Simulation summary

## HfO₂, isolated sheet, isotropic in-plane strain of +1.2%
HSEsol results
ionization energy: 8.97 eV

## SbAsN₂, isolated sheet, isotropic in-plane strain of +2.25%
HSE06@PBE results
ionization energy: 5.42 eV

## MnI₂, isolated sheet
hybrid DFT (HSE06) results
ionization energy: 6.52 eV

## Bi₂InSbTe₆, isolated sheet, isotropic in-plane strain of +0.5%
optB88-vdW results
remark: doubtful
ionization energy: 5.28 eV

## GaS, sheet
HSE06@PBE results
ionization energy: 6.81 eV

## In₅GaSe₆, isolated sheet
DFT (r2SCAN) results
remark: doubtful
ionization energy: 6.11 eV

## HfZrSnS₆, isolated sheet, isotropic in-plane strain of +1.2%
hybrid DFT (HSE06) results
ionization energy: 7.35 eV

## AlSe, isolated sheet
HSE06@PBE results
ionization energy: 5.52 eV